First-principles data

Crystal & Symmetry & Case & Method & Result & observed \\
\hline
Co3SiAl2 & P4/mmm & - & r2SCAN+SOC & density of states N(E) averaged over approximately EF ± 0.2 eV 0.324 states/eV per atom; largest local magnetic moment (spin contribution) 0.664 μB; magnitude of the largest atomic orbital magnetic moment 0.013 μB & - \\
KRbMgZn2Se4 & Cm & - & SevenNet-l3i5 (machine-learned potential) & vt (polycrystal) 1.734 km/s; elastic Debye temperature θD 192.3 K & - \\
ScAl2N3 & P3m1 & at 8 GPa & PBEsol & lowest zone-center optical phonon frequency (negative if imaginary) 107.2 cm⁻¹; directionally averaged lattice thermal conductivity κL at 300 K 86.38 W m⁻¹ K⁻¹; lattice thermal conductivity κ⊥ (normal to c) at 300 K 110.4 W m⁻¹ K⁻¹; lattice thermal conductivity in the c direction at 300 K 38.29 W m⁻¹ K⁻¹; orientation-averaged phonon thermal conductivity at 300 K for isotopically pure material 86.47 W m⁻¹ K⁻¹ & - \\
ilmenite-type MgTiO3 & - & -1.5% strain applied along the [0001] axis & HSE06+BSE & ground-state direct-exciton binding energy 0.924 eV; energy of the first bright exciton 4.386 eV; refractive index at 589 nm including excitonic effects 2.243 & unstrained MgTiO3 (geikielite (hexagonal), R-3): refractive index 2.19 (mean index) \\